Computed values

## CO on a free-standing WS$_{2}$ monolayer, adsorbed without dissociation, 0.72/nm²
ωB97M-V//r2SCAN+rVV10 results
remark: not checked against measurements
ΔE$_{ads}$ (negative means binding): -0.12 eV